DFT results

WRh (space group P4/mmm) was studied in r2SCAN, where its net spin moment equals 0.00 Bohr magnetons per atom.
Within r2SCAN, Os2ZrSn (space group Fm-3m) is found to have a net spin moment of 0.00 Bohr magnetons per atom.
Within PBEsol, an AcIn3(221) slab (space group Pm-3m) is found to have a workfunction of 3.51 eV.
Within r2SCAN, NbTcB3 (space group Cmcm) is found to have a bulk modulus of 308 GPa.
Within r2SCAN, a La9Bi7O16Se8(113) slab (space group Amm2) is found to have a surface energy of 0.69 J/m^2.
Within r2SCAN, HfTa4Ru (space group P4mm) is found to have a density of 15.70 g/cm^3, an E_hull (compound itself excluded from the hull) of 70 meV atom⁻¹, a cohesive energy of 7.64 eV per atom and an electronic DOS g(EF) of 0.82 per eV per atom.
Within r2SCAN, KYMg2Se4 (space group P-3m1) is found to have an enthalpy of formation of -1.73 eV per atom.
Within r2SCAN, Ge3Te4S2 (space group Fdd2) is found to have an enthalpy of formation of -0.14 eV per atom.
Within r2SCAN, Ti16Co13 (space group I-43m) is found to have a bulk modulus of 144 GPa.
LiCu2TaS4 (space group P-42m) (temperature: 300) was studied in HSE06, where its κL along c at 300 K (HSE06, phonon BTE) equals 1.92 W/(m·K).
CaSn3 (space group Pm-3m) was studied in r2SCAN, where its net spin moment equals 0.00 Bohr magnetons per atom.
Within HSE06+D3, trifluoroborane (space group R-3c) is found to have a computed Eg of 10.47 eV.
InSb3S6 (space group P21/m) was studied in r²SCAN+rVV10, where its net spin moment equals 0.00 Bohr magnetons per atom.
α-lead orthovanadate (space group C2) was studied in r²SCAN+U, where its net spin moment equals 0.00 Bohr magnetons per atom.
Within r2SCAN, wurtzite zinc(II) oxide (space group P63mc) (temperature: 300) is found to have a lattice contribution to the thermal conductivity at 300 K, maximized over direction (Boltzmann equation, r2SCAN functional) of 53.00 W/(m·K), an isotope-pure κph at T = 300 K, averaged over directions (BTE, r2SCAN) of 53.01 W/(m·K), a four-phonon scattering rate of heat-carrying phonons normalized to their total rate at 300 K (Boltzmann equation, r2SCAN functional) of 14.7 %, a phonon mean-free-path at a normalised accumulated thermal conductivity of 0.5 at 300 K (Peierls–Boltzmann equation, r²SCAN) of 118.1 nm, a r2SCAN phonon thermal conductivity in the a direction at 300 K from Boltzmann transport theory of 45.32 W/(m·K) and a κ_lat,b (300 K, BTE, r2SCAN) of 45.32 W/(m·K). Measurements on it find a thermal conductivity of 60 W/(m K) (wurtzite, in the basal plane).
Within r²SCANh, CsLuGeO4 (space group Pna21) (remark: without LO-TO splitting) is found to have a highest phonon wavenumber at q = 0 (without LO–TO splitting) of 907 cm^-1.